Calculated properties

HISS run on cadmium zinc tin antimonide CdZnSn2Sb4 (I-4) finished: mean electron mass = 0.04 electron masses
LDA run on Y2SSe2 (R-3m) finished: mean electron mass = 0.47 electron masses
vdW-DF-cx run on lutetium yttrium tantalum oxide LuYTa2O8 (P2) finished: mean electron mass = 1.81 electron masses
HSE run on GaBi3SeTe5 (Pm) finished: mean electron mass = 0.24 electron masses